With r²SCAN, we obtain for Cr1 Ge2 S1 Se2 (Immm) a density of electronic states g(E) within roughly 0.4 eV on either side of the Fermi level of 0.262 states/eV per atom, a spin polarization ratio near the Fermi energy of 98.19 % and a largest single-site spin moment (m_max) of 3.828 μ_B.

Calculations on Al1 B2 Cr2 (Cmmm) with revTPSS yield a density of electronic states g(E) within roughly 0.4 eV on either side of the Fermi level of 0.510 states/eV per atom.

Calculations on Hg3 Sn1 (C2/m) with r²SCAN yield a density of electronic states g(E) within roughly 0.4 eV on either side of the Fermi level of 0.384 states/eV per atom.

With GGA-PBE, we obtain for an atomically thin sheet of Nb1 Se2 a density of electronic states g(E) within roughly 0.4 eV on either side of the Fermi level of 0.557 states/eV per atom.

With r²SCAN, we obtain for BaGaAu4 (P6/mmm) a density of electronic states g(E) within roughly 0.4 eV on either side of the Fermi level of 0.282 states/eV per atom.

With GGA-PBEsol, we obtain for C substituting for B in hexagonal ReB2 (P63/mmc) (1 in 16) a density of electronic states g(E) within roughly 0.4 eV on either side of the Fermi level of 0.185 states/eV per atom.

With GGA-PBEsol, we obtain for Zn incorporated on the Ge sublattice in Ge1 Si1 Ti2 (P2/m) ((001) biaxial strain ε∥ = +1.5% (ordered-cell indexing), 1 of 6 sublattice sites) a density of electronic states g(E) within roughly 0.4 eV on either side of the Fermi level of 0.635 states/eV per atom.

Calculations on Cr1 Mo1 O6 Sr2 (P4/mmm) with GGA-PBE (remark: not the ground state) yield a density of electronic states g(E) within roughly 0.4 eV on either side of the Fermi level of 0.298 states/eV per atom, a spin polarization ratio near the Fermi energy of 26.93 % and a largest single-site spin moment (m_max) of 2.138 μ_B.

Calculations on Zn incorporated on the Au sublattice in pyrite-type AuSb2 (25% Zn substitution) with r²SCAN yield a density of electronic states g(E) within roughly 0.4 eV on either side of the Fermi level of 0.357 states/eV per atom.

Calculations on P substituting for O (2-fold site) in PbSrNb2O6 (Cmmm) (1 in 18) with r²SCAN yield a density of electronic states g(E) within roughly 0.4 eV on either side of the Fermi level of 0.284 states/eV per atom.

With GGA-PBEsol, we obtain for a substitutional Ni dopant in body-centered cubic Mo (on 1 of 32 sublattice sites) a density of electronic states g(E) within roughly 0.4 eV on either side of the Fermi level of 0.728 states/eV per atom.

Calculations on B6 Hf2 Y1 (R-3m) with rev-vdW-DF2 yield a density of electronic states g(E) within roughly 0.4 eV on either side of the Fermi level of 0.174 states/eV per atom and an energy relative to the composition-weighted average of YB2 and HfB2 in their P6/mmm forms of 19.77 meV per atom.